Relaxed structures from a DFT study of N on S's site at the S core of the 30° Shockley partial in ZnS (F-43m)

They can include metastable forms and reference structures, such as a clean host or a free molecule. Learned potentials proposed many of the starting structures, and made any amorphous part.

The defect in the dipole's cell (NS287Zn288, net moment 1 μB), relaxed in r2SCAN:
576
Lattice="20.4859 -18.6917 0.9476 19.2474 18.6917 -1.1336 0 0 15.2456" pbc="T T T"
Zn 12.67 9.676 -0.465
Zn 25.906 9.772 -0.528
S 12.695 12.029 -0.46
S 25.913 12.091 -0.485
S 21.55 5.835 -0.373
Zn 17.075 6.544 -0.37
Zn 23.736 6.635 -0.434
S 17.087 8.893 -0.401
S 23.716 8.961 -0.446
Zn 19.288 9.693 -0.398
S 19.311 12.033 -0.375
Zn 14.91 12.799 -0.385
Zn 21.513 12.834 -0.405
Zn 21.615 3.505 -0.293
S 21.553 15.169 -0.34
Zn 17.181 15.937 -0.298
Zn 19.639 0.386 -0.101
Zn 17.588 -2.744 0.1
Zn 24.2 -2.729 0.1
S 15.427 -3.552 0.178
S 28.766 -3.426 0.193
Zn 12.652 0.178 0.246
Zn 15.463 -5.864 0.259
Zn 28.744 -5.799 0.294
S 13.287 -6.682 0.372
Zn 8.874 -5.817 0.556
S 8.876 -3.503 0.646
S 35.45 -3.549 0.639
Zn 31.018 -2.756 0.552
Zn 11.039 -2.553 0.606
Zn 4.509 -2.716 0.736
Zn 29.259 0.627 0.726
S 4.594 -0.381 0.837
S 37.794 -0.413 0.76
Zn 35.616 0.379 0.82
S 31.293 -0.433 0.895
Zn 9.228 0.236 0.857
Zn 2.425 0.413 0.903
S 35.752 2.713 0.995
Zn 4.829 3.523 1.078
Zn 31.448 3.579 1.118
S 9.325 2.628 1.158
S 31.447 5.889 1.188
Zn 7.117 6.606 1.229
N 10.996 -0.622 1.27
S 29.258 2.861 1.335
Zn 11.549 3.391 1.438
S 11.555 5.754 1.401
Zn 27.017 6.689 1.358
S 13.775 8.889 1.448
S 27.005 8.998 1.371
Zn 24.804 12.852 1.427
Zn 24.902 3.532 1.523
S 18.23 5.814 1.54
S 24.848 5.856 1.469
Zn 13.766 6.534 1.482
Zn 20.425 6.601 1.529
S 20.407 8.934 1.507
Zn 15.981 9.675 1.5
Zn 22.603 9.728 1.464
S 16.008 12.02 1.52
S 22.607 12.056 1.494
Zn 18.215 12.812 1.534
S 16.107 2.689 1.592
S 22.735 2.724 1.621
Zn 18.296 3.481 1.616
S 18.265 15.152 1.603
Zn 20.472 15.959 1.575
S 20.734 -0.397 1.831
S 27.385 -0.345 1.752
Zn 16.38 0.374 1.799
Zn 22.9 0.398 1.798
S 14.266 -0.49 1.862
S 23.089 -15.945 2.022
S 18.703 -3.513 2.019
S 25.369 -3.473 2.021
Zn 20.886 -2.727 1.984
Zn 27.576 -2.678 2.042
Zn 18.706 -15.176 2.063
S 18.765 -12.843 2.134
S 25.375 -12.827 2.105
Zn 20.97 -12.051 2.097
S 20.989 -9.714 2.122
Zn 23.195 -8.935 2.118
S 23.192 -6.593 2.087
Zn 18.756 -5.841 2.1
Zn 25.399 -5.821 2.115
Zn 14.349 -2.797 2.099
Zn 14.406 -12.055 2.222
S 27.623 -9.731 2.18
Zn 16.588 -8.953 2.178
S 16.568 -6.631 2.169
S 29.852 -6.608 2.219
S 14.394 -9.742 2.266
Zn 29.838 -8.973 2.271
Zn 12.179 -5.968 2.288
S 12.221 -3.684 2.263
Zn 9.965 -8.947 2.397
S 9.956 -6.636 2.444
Zn 32.08 -5.887 2.392
S 32.127 -3.538 2.467
Zn 34.357 -2.766 2.55
Zn 7.752 -2.732 2.545
S 5.561 -3.518 2.634
S 7.784 -0.407 2.63
S 34.521 -0.423 2.73
Zn 38.885 0.393 2.678
S 1.329 -0.392 2.805
Zn 5.657 0.429 2.756
Zn 32.371 0.424 2.79
Zn 34.694 3.519 2.914
S 5.933 2.75 2.985
S 32.489 2.74 3.019
Zn 8.202 3.444 3.037
S 11.063 -0.575 3.066
S 8.222 5.8 3.135
Zn 30.344 6.665 3.104
Zn 28.137 3.615 3.23
S 28.138 5.919 3.247
S 10.455 8.914 3.243
Zn 10.445 6.549 3.289
Zn 12.671 9.673 3.347
Zn 25.904 9.769 3.286
S 25.908 12.088 3.322
S 12.775 2.648 3.38
S 26.009 2.751 3.444
S 14.907 5.796 3.404
S 21.548 5.836 3.438
Zn 17.108 6.577 3.442
Zn 23.734 6.634 3.376
S 17.098 8.917 3.411
S 23.714 8.96 3.365
Zn 19.299 9.705 3.414
S 12.696 12.026 3.356
S 19.313 12.042 3.437
Zn 14.912 12.797 3.427
Zn 21.514 12.839 3.407
S 19.433 2.716 3.539
Zn 14.967 3.454 3.479
Zn 21.613 3.507 3.515
S 21.548 15.172 3.474
Zn 17.182 15.936 3.518
Zn 26.189 0.436 3.607
S 17.449 -0.405 3.749
S 24.038 -0.389 3.712
Zn 13.124 0.328 3.684
Zn 19.615 0.389 3.72
Zn 21.994 -15.163 3.931
S 22.016 -3.493 3.905
Zn 17.593 -2.73 3.919
Zn 24.214 -2.724 3.907
S 19.785 -15.963 3.965
S 22.063 -12.826 4.001
Zn 24.276 -12.047 4.008
S 24.305 -9.703 4.028
Zn 19.884 -8.941 4.032
S 19.869 -6.607 4.012
S 26.53 -6.583 4.034
Zn 22.067 -5.83 3.988
S 15.429 -3.54 4.025
S 28.756 -3.429 4.004
S 15.48 -12.847 4.125
Zn 17.68 -12.056 4.05
S 17.685 -9.727 4.084
Zn 26.52 -8.938 4.075
Zn 15.459 -5.859 4.081
Zn 28.742 -5.806 4.103
Zn 11.081 -2.79 4.057
Zn 13.291 -8.978 4.187
S 13.28 -6.671 4.206
S 11.078 -9.715 4.289
Zn 8.866 -5.827 4.359
S 8.875 -3.506 4.412
Zn 30.996 -2.77 4.36
S 35.45 -3.549 4.453
Zn 8.968 0.36 4.462
Zn 4.5 -2.712 4.553
S 37.795 -0.414 4.585
Zn 35.623 0.384 4.642
S 4.577 -0.377 4.653
S 31.206 -0.404 4.672
Zn 2.412 0.415 4.724
S 35.753 2.716 4.814
S 9.355 2.634 4.942
Zn 4.827 3.528 4.888
Zn 31.468 3.598 4.936
S 31.443 5.9 5.004
Zn 7.119 6.603 5.031
Zn 29.26 0.627 5.079
S 29.254 2.873 5.15
Zn 11.609 3.369 5.25
S 11.562 5.746 5.208
Zn 27.023 6.683 5.159
S 27.012 8.995 5.178
Zn 24.812 12.868 5.236
Zn 24.889 3.538 5.341
S 24.849 5.859 5.28
Zn 13.769 6.545 5.298
Zn 20.431 6.606 5.342
S 13.777 8.899 5.262
S 20.412 8.939 5.318
Zn 15.984 9.681 5.315
Zn 22.607 9.735 5.275
S 16.011 12.027 5.334
S 22.615 12.064 5.303
Zn 18.218 12.816 5.348
S 16.112 2.704 5.41
S 22.729 2.723 5.431
Zn 18.302 3.485 5.433
S 18.237 5.82 5.354
S 18.268 15.155 5.419
Zn 20.477 15.96 5.393
S 20.725 -0.394 5.642
S 27.32 -0.379 5.584
Zn 16.29 0.373 5.617
Zn 22.899 0.397 5.598
S 14.115 -0.407 5.667
S 23.087 -15.943 5.831
S 18.693 -3.502 5.842
S 25.363 -3.479 5.839
Zn 20.88 -2.725 5.801
Zn 18.708 -15.173 5.88
S 25.376 -12.824 5.913
Zn 20.97 -12.05 5.913
S 20.99 -9.714 5.937
Zn 23.195 -8.936 5.932
S 23.191 -6.594 5.901
Zn 18.75 -5.832 5.916
Zn 25.397 -5.829 5.929
Zn 14.266 -2.733 5.887
Zn 27.576 -2.735 5.875
S 18.766 -12.841 5.95
Zn 14.405 -12.039 6.042
S 27.625 -9.733 5.985
Zn 16.586 -8.94 5.998
S 16.559 -6.616 5.995
S 29.853 -6.606 6.03
S 12.102 -3.534 6.027
S 14.389 -9.724 6.094
Zn 29.84 -8.972 6.081
Zn 12.155 -5.842 6.086
Zn 9.969 -8.932 6.203
S 9.956 -6.619 6.248
Zn 32.079 -5.879 6.203
S 32.118 -3.522 6.275
Zn 7.799 -2.692 6.341
S 5.595 -3.501 6.432
Zn 34.356 -2.768 6.361
S 7.864 -0.371 6.41
S 34.495 -0.421 6.535
Zn 5.713 0.413 6.543
Zn 38.892 0.392 6.501
S 1.338 -0.392 6.634
Zn 32.355 0.426 6.599
Zn 34.693 3.526 6.73
S 5.943 2.746 6.782
S 32.482 2.742 6.834
Zn 8.206 3.442 6.841
S 8.227 5.804 6.934
Zn 30.345 6.683 6.923
Zn 28.12 3.632 7.069
S 28.138 5.927 7.058
Zn 10.451 6.551 7.096
S 10.458 8.917 7.052
Zn 25.901 9.761 7.093
S 25.896 12.078 7.131
S 12.77 2.679 7.212
S 14.91 5.806 7.217
Zn 23.73 6.634 7.189
S 17.103 8.922 7.223
S 23.711 8.958 7.176
Zn 12.671 9.684 7.161
Zn 19.304 9.709 7.226
S 12.695 12.038 7.168
S 19.322 12.046 7.248
Zn 14.912 12.803 7.241
Zn 21.524 12.843 7.218
S 26 2.75 7.257
Zn 14.966 3.465 7.299
Zn 21.604 3.503 7.329
S 21.547 5.833 7.25
Zn 17.112 6.583 7.254
S 21.572 15.177 7.283
Zn 17.184 15.939 7.333
S 10.946 -0.526 7.434
S 19.424 2.713 7.355
S 24.012 -0.396 7.524
Zn 19.573 0.383 7.523
Zn 26.152 0.439 7.463
S 17.391 -0.394 7.559
Zn 12.999 0.36 7.609
Zn 21.999 -15.166 7.744
S 22.007 -3.497 7.719
Zn 17.544 -2.721 7.728
Zn 24.204 -2.731 7.727
S 19.789 -15.964 7.778
S 22.068 -12.829 7.812
Zn 24.28 -12.049 7.821
S 24.308 -9.706 7.838
Zn 19.883 -8.94 7.846
S 19.864 -6.607 7.824
S 26.531 -6.586 7.845
Zn 22.063 -5.834 7.803
S 15.357 -3.493 7.821
S 28.756 -3.438 7.828
S 15.476 -12.84 7.94
Zn 17.679 -12.053 7.865
S 17.683 -9.723 7.898
Zn 26.523 -8.941 7.882
Zn 15.429 -5.819 7.891
Zn 28.745 -5.816 7.92
Zn 13.274 -8.915 7.997
S 13.236 -6.595 8.014
Zn 11.026 -2.716 7.991
S 11.075 -9.697 8.101
Zn 8.851 -5.841 8.168
S 8.842 -3.532 8.226
Zn 30.995 -2.764 8.181
S 35.448 -3.543 8.266
Zn 4.531 -2.709 8.357
S 37.786 -0.411 8.399
Zn 9.097 0.376 8.376
S 4.639 -0.373 8.466
S 31.186 -0.397 8.484
Zn 2.461 0.409 8.536
Zn 35.607 0.382 8.456
S 35.751 2.713 8.624
Zn 4.84 3.522 8.691
S 9.321 2.7 8.774
Zn 31.463 3.602 8.761
S 31.44 5.906 8.817
Zn 7.122 6.609 8.831
Zn 29.252 0.631 8.98
S 29.248 2.878 8.969
S 11.561 5.768 9.025
Zn 27.019 6.686 8.977
S 27.009 8.997 8.989
Zn 11.574 3.395 9.068
S 24.845 5.86 9.091
Zn 13.77 6.55 9.113
S 13.78 8.904 9.073
S 20.412 8.938 9.131
Zn 15.988 9.684 9.126
Zn 22.607 9.735 9.089
S 16.017 12.029 9.144
S 22.617 12.065 9.116
Zn 24.815 12.87 9.05
S 16.102 2.705 9.23
S 22.718 2.719 9.242
Zn 24.878 3.539 9.162
S 18.235 5.818 9.167
Zn 20.429 6.604 9.157
Zn 18.225 12.818 9.159
S 18.282 15.157 9.226
Zn 20.494 15.961 9.202
Zn 18.294 3.482 9.253
S 20.691 -0.399 9.442
S 27.303 -0.386 9.392
Zn 22.863 0.392 9.408
Zn 16.272 0.375 9.471
S 23.101 -15.946 9.639
S 18.665 -3.5 9.641
Zn 20.856 -2.728 9.607
S 14.095 -0.392 9.563
Zn 18.71 -15.178 9.692
S 25.383 -12.828 9.722
Zn 20.974 -12.056 9.724
S 20.994 -9.72 9.745
Zn 23.199 -8.942 9.744
S 23.192 -6.601 9.71
Zn 18.736 -5.83 9.723
Zn 25.398 -5.835 9.743
S 25.359 -3.485 9.651
Zn 14.24 -2.713 9.736
Zn 27.572 -2.74 9.701
S 18.769 -12.846 9.758
S 27.627 -9.728 9.793
Zn 16.576 -8.927 9.804
S 16.54 -6.601 9.794
S 29.855 -6.609 9.845
Zn 14.397 -12.018 9.852
S 14.375 -9.698 9.895
Zn 29.844 -8.975 9.895
Zn 12.133 -5.802 9.938
S 12.064 -3.486 9.94
Zn 9.967 -8.926 10.021
Zn 32.077 -5.87 10.019
S 9.946 -6.614 10.065
S 32.11 -3.514 10.095
Zn 34.347 -2.763 10.174
Zn 7.816 -2.711 10.164
S 5.603 -3.496 10.252
S 7.94 -0.379 10.264
S 34.475 -0.417 10.345
Zn 38.915 0.389 10.303
S 1.368 -0.391 10.441
Zn 5.769 0.411 10.372
Zn 32.321 0.421 10.454
Zn 34.683 3.521 10.538
S 5.94 2.748 10.596
S 32.476 2.742 10.652
Zn 8.18 3.496 10.656
Zn 30.341 6.681 10.743
S 8.218 5.842 10.751
Zn 28.119 3.625 10.903
S 28.134 5.928 10.869
Zn 10.452 6.554 10.918
S 10.46 8.92 10.869
Zn 25.899 9.763 10.906
S 25.896 12.08 10.947
S 12.733 2.655 11.024
S 14.9 5.792 11.03
Zn 23.729 6.629 11.005
S 17.099 8.916 11.034
S 23.71 8.956 10.989
Zn 12.673 9.679 10.973
Zn 19.301 9.707 11.038
S 12.699 12.033 10.976
Zn 14.914 12.8 11.049
Zn 21.526 12.845 11.031
S 25.992 2.749 11.063
Zn 14.931 3.445 11.114
Zn 21.603 3.498 11.148
S 21.544 5.829 11.064
Zn 17.101 6.573 11.067
S 19.323 12.045 11.061
S 21.58 15.179 11.097
Zn 17.186 15.937 11.136
S 19.421 2.709 11.172
S 23.992 -0.399 11.316
Zn 19.569 0.379 11.343
Zn 26.139 0.439 11.266
S 17.39 -0.398 11.393
S 22.001 -3.504 11.516
Zn 17.535 -2.724 11.543
Zn 24.196 -2.731 11.535
Zn 12.978 0.335 11.501
S 19.799 -15.966 11.586
Zn 22.011 -15.172 11.554
S 22.073 -12.834 11.624
Zn 24.287 -12.056 11.632
Zn 19.883 -8.946 11.649
S 19.863 -6.614 11.62
Zn 22.061 -5.839 11.607
S 15.351 -3.496 11.647
S 28.757 -3.439 11.641
S 15.476 -12.845 11.736
Zn 17.678 -12.057 11.668
S 17.684 -9.729 11.693
S 24.31 -9.712 11.651
Zn 26.525 -8.947 11.696
S 26.532 -6.592 11.658
Zn 15.423 -5.817 11.707
Zn 28.745 -5.811 11.733
Zn 13.269 -8.905 11.813
S 13.228 -6.584 11.845
S 11.074 -9.697 11.915
Zn 11.032 -2.718 11.933
Zn 8.852 -5.842 11.99
Zn 30.992 -2.712 12.002
S 8.845 -3.535 12.06
S 35.454 -3.547 12.068
Zn 4.541 -2.704 12.178
S 37.796 -0.413 12.191
Zn 9.012 0.403 12.214
Zn 35.62 0.382 12.245
S 11.055 -0.498 12.346
S 4.683 -0.369 12.297
S 31.125 -0.37 12.314
Zn 2.492 0.403 12.352
S 35.754 2.713 12.427
Zn 4.846 3.514 12.514
S 9.27 2.723 12.579
Zn 31.428 3.581 12.582
S 31.44 5.892 12.628
Zn 7.121 6.606 12.665
S 29.229 2.873 12.779
S 11.552 5.737 12.842
Zn 27.018 6.693 12.785
S 27.01 9.004 12.8
Zn 11.534 3.346 12.888
S 24.849 5.856 12.903
Zn 13.757 6.528 12.928
S 13.775 8.886 12.886
S 20.408 8.934 12.942
Zn 15.981 9.674 12.938
Zn 22.604 9.733 12.901
S 22.618 12.064 12.93
Zn 24.817 12.869 12.867
S 16.084 2.683 13.041
Zn 24.899 3.531 12.985
S 18.226 5.808 12.979
Zn 20.42 6.599 12.969
S 16.011 12.021 12.955
Zn 18.218 12.813 12.969
S 18.271 15.153 13.035
Zn 20.481 15.958 13.007
S 22.732 2.72 13.055
Zn 18.274 3.471 13.065
S 20.725 -0.402 13.242
S 27.22 -0.41 13.167
Zn 22.893 0.393 13.219
Zn 16.258 0.347 13.317
Zn 29.256 0.63 13.333
S 18.689 -3.515 13.435
Zn 20.872 -2.732 13.411
S 23.106 -15.95 13.456
Zn 18.71 -15.178 13.497
S 25.383 -12.834 13.54
Zn 20.972 -12.057 13.531
S 23.184 -6.606 13.519
Zn 18.748 -5.841 13.525
S 25.343 -3.499 13.458
Zn 27.55 -2.726 13.495
S 14.102 -0.395 13.503
S 18.767 -12.846 13.565
S 20.989 -9.721 13.554
S 27.625 -9.73 13.614
Zn 16.585 -8.949 13.605
Zn 23.194 -8.945 13.552
S 16.559 -6.628 13.585
Zn 25.39 -5.841 13.551
Zn 14.245 -2.698 13.571
Zn 14.398 -12.048 13.652
S 14.389 -9.733 13.682
Zn 29.84 -8.97 13.707
S 29.854 -6.607 13.656
Zn 9.97 -8.925 13.836
Zn 32.08 -5.875 13.822
Zn 12.144 -5.798 13.795
S 9.955 -6.613 13.884
S 12.082 -3.495 13.879
S 32.126 -3.525 13.889
Zn 34.36 -2.767 13.979
Zn 7.822 -2.702 13.994
S 5.609 -3.496 14.074
S 34.525 -0.427 14.141
Zn 38.897 0.391 14.105
S 1.345 -0.393 14.231
S 7.973 -0.381 14.178
Zn 5.797 0.402 14.242
Zn 32.362 0.372 14.211
Zn 34.679 3.51 14.343
S 5.94 2.741 14.426
S 32.484 2.712 14.45
Zn 8.191 3.455 14.511
Zn 30.341 6.671 14.547
S 8.218 5.815 14.58
Zn 28.148 3.657 14.702
S 28.128 5.952 14.684
Zn 10.444 6.552 14.721
S 10.456 8.916 14.678
S 14.875 5.732 14.841
S 12.66 2.525 14.851
S 26.02 2.737 14.88
Zn 14.871 3.36 14.918
S 19.436 2.712 14.974
S 23.997 -0.398 15.149
Zn 26.154 0.401 15.09
S 17.486 -0.42 15.173
S 22.004 -3.502 15.331
S 19.792 -15.965 15.396
Zn 22.003 -15.168 15.362
S 22.067 -12.83 15.434
Zn 24.281 -12.052 15.442
S 19.864 -6.614 15.435
Zn 22.062 -5.837 15.419
S 15.477 -12.854 15.547
Zn 17.677 -12.062 15.479
S 17.683 -9.733 15.508
S 24.307 -9.708 15.462
Zn 19.882 -8.946 15.461
Zn 26.522 -8.94 15.51
S 26.532 -6.586 15.469
Zn 13.292 -8.986 15.605
S 11.078 -9.71 15.724
